DFT results

r2SCAN run on P substituting for Si at the coincidence interface of B20 CoSi(001) with Ta-terminated WC-type TaN(0001), on the most open Si position, 1 solute per 1.54 nm², 8:21 surface-cell ratio, 0° in-plane rotation, TaN under -0.5% and -1.5% strain (remark: not checked against measurements; an idealized interface, with no sites tried inside the TaN; r2SCAN probably overstates its magnetism; the host has moments that may be an artifact; the interface was relaxed in a higher electronic state) finished: energy of the segregated solute minus that of the solute on a substitutional site in bulk CoSi = -0.30 eV